Computed values

r2SCAN meta-GGA run on monoclinic hafnium tin oxide (Hf₇SnO₁₆) [P2, #3] finished: calculated band gap = 4.65 eV
DD-RSH-CAM with spin-orbit coupling run on tetragonal magnesium zinc telluride (MgZn₂Te₃) [I-4m2, #119] finished: calculated band gap = 2.74 eV
HSE06 hybrid DFT run on monoclinic WMnAcKO₆ [Pc, #7] finished: calculated Eg^dir = 3.27 eV, theoretical density = 7.54 g/cm³, energy above the convex hull of competing phases = 35 meV/atom
r²SCAN+rVV10 run on tetragonal PbAu₂Ca₆Cs₂Sb₃ [P4mm, #99] finished: shear modulus G = 13 GPa, tensile modulus = 33 GPa
r2SCAN meta-GGA run on FrLaF4 [Pnma] finished: shear modulus G = 23 GPa, tensile modulus = 60 GPa
r²SCAN+rVV10 run on monoclinic Ta₄In₁₁Sc₁₂CsSe₃₆ [C2/m, #12] finished: mean atomic volume = 28.9 Å³/atom
a learned potential, on a structure that the potential relaxed and DFT didn't run on rhombohedral ZrCuNSe [R-3m, #166] finished: MLIP-relaxed volume (no DFT relaxation) = 15.18 Å³/atom, formation energy from a machine-learning potential on its own relaxed structure without DFT relaxation = -1.133 eV per atom, MLP-predicted formation energy with respect to competing phases for a structure relaxed by the MLP only, without DFT = 62 meV/atom
r²SCAN+rVV10 run on tetragonal ZnNaKSiSe₄ [P4/nbm, #125] finished: theoretical density = 4.14 g/cm³, energy above the convex hull of competing phases = 29 meV/atom, cohesive energy per atom = 3.40 eV per atom
r2SCAN meta-GGA run on orthorhombic intermetallic Ti₄CuAu₃ [Pmma, #51] finished: bulk modulus B0 = 144 GPa
r2SCAN meta-GGA run on rhombohedral intermetallic ScNi₃(11-20) [R-3m, #166] finished: work function = 4.12 eV
r²SCAN+D4 run on trigonal copper telluride (CuTe) [P3m1, #156], (10-10) surface finished: E_surf = 0.33 J/m2
HSE06 hybrid DFT run on orthorhombic SrBaSi₂N₄ [Pbcm, #57] finished: calculated Eg^dir = 4.05 eV